compound  system  theory  remark  bond length averaged over the stretching bonds [Å]  Cartesian interatomic force constant along the bond [eV/Å²]  H···O hydrogen-bond length [Å]
OH-terminated amorphous SiO2 (4.1 OH nm⁻²)  band of the O-H stretch of hydrogen-bonded OH bonded to Si (one mode per cell) at the reacting site before the step O-H* + O-Ru(C5H5)* → (O)2Ru* + CpH (earlier: RuCp2 binds at O-H and loses Cp as CpH), 1.5 nm² cell  r2SCAN+rVV10  one small patch, and a learned potential made the glass  0.974  43.2  1.78